Calculated properties

Formula & Case & Theory & Remark & Result \\
\hline
a free-standing (111) film of 5 cation layers cut from monoclinic (P21/c) ZrO2 & with 3 H2O taken up on each face per 49 Å² cell & one-shot HSE06 on r2SCAN+rVV10 orbitals and geometries & the same calculation in r2SCAN+rVV10 missed its lab check & γ_surf (mean of both faces, relative to the crystal and free H2O at 0 K) 0.09 J/m2; [E(slab + n H2O) − E(bare slab) − n E(H2O)]/n -1.183 eV \\
unsupported 5-cation-layer Hf0.5Zr0.5O2 (011) slab cleaved from the antipolar Pbca phase & Miller indices referred to a 10.0 × 5.2 × 5.1 Å cell, alternating Hf and Zr planes, clean surface & r2SCAN on r2SCAN+rVV10 geometries & not checked against measurements; it may have no barrier to the lower form; only metastable & γ_surf (mean of both faces) 1.83 J/m2; energy above the bulk monoclinic (P21/c) polymorph 873.7 meV per cation; abs(E_vac(top face) − E_vac(bottom face)) 0.57 eV \\
slab model of the orthorhombic Pbcn HfO2 (011) surface (free-standing, 8 cation layers) & indexed with a = 4.9 Å, b = 5.7 Å, c = 5.2 Å, no adsorbates & one-shot HSE06 on r2SCAN+rVV10 orbitals and geometries & not checked against measurements & γ_surf (mean of both faces) 1.71 J/m2; energy above the bulk monoclinic (P21/c) polymorph 571.1 meV per cation; energy of the uncleaved crystal above the bulk monoclinic phase (space group P21/c) 65.4 meV per cation \\